DFT results

Q: What does HSE06 on r2SCAN geometries give for an O atom (bonded to 2 In and 1 Ga at 1.87 to 2.20 Å) in amorphous InGaZnO4 (defect-free, quenched sample 8) (remark: such values missed their lab check; a learned potential made the glass)?
A: The quadrupole coupling C_Q of ¹⁷O is 4.29 MHz.